extra O atom at an interstitial site near the amorphous HfO2/amorphous InGa3Zn2O8 interface, depth 0.3 Å in amorphous InGa3Zn2O8 measured from interface 1, bonds to 1 O and 2 Zn in the +1 charge state and to 2 Hf and 2 Zn in the -2 state | r²SCAN (remark: one site in one model; the glass itself may hold the carrier; not converged with the cell's size; the same calculation in HSE06 missed its lab check) | transition level above valence band of amorphous InGa3Zn2O8 (+1/0) 0.84 eV
N_O-H complex near the a-Al2O3/a-InGa3Zn2O8 interface, at a depth of 6.3 Å in amorphous InGa3Zn2O8 from interface 1 | r²SCAN (remark: one site in one model; the glass itself may hold the carrier; the passivant doesn't stay bonded at the defect; includes a wider rearrangement of the stack; an unsure charge correction; the same calculation in HSE06 missed its lab check) | transition level above valence band of amorphous InGa3Zn2O8 (+6/+5) 0.62 eV | transition level above valence band of amorphous InGa3Zn2O8 (+5/0) 1.70 eV | transition level above valence band of amorphous InGa3Zn2O8 (+4/0) 1.69 eV